r²SCAN gives a cobalt dopant on a molybdenum site in MoSi2 in #139 (remark: not checked against measurements; it's magnetic in only some functionals) a defect formation energy relative to the lowest-energy Co site at the Mo-rich limit where a native defect becomes spontaneous of 3.66 eV, a defect formation energy relative to the lowest-energy Co site at the Si-rich limit where a native defect becomes spontaneous of 0.00 eV and a formation energy relative to the most stable Co site, at the midpoint of the chemical potential range of 0.00 eV.